Within GW (G0W0@r2SCAN), monoclinic HfVI6 in No. 12 (+1.5% biaxial strain in the (0001) plane) is found to have a calculated E_gap of 2.07 eV.

Within hybrid DFT (HSE06), tetragonal Sc2As in No. 129 is found to have a single-crystal elastic constant C33 of 223.3 GPa, a single-crystal elastic constant C44 of 60.85 GPa, a VRH Poisson's ratio of 0.216, a longitudinal wave velocity of the polycrystalline aggregate of 6.174 km/s, an isotropic aggregate VS of 3.715 km/s and a Debye temperature ΘD from the average sound velocity of 452.3 K.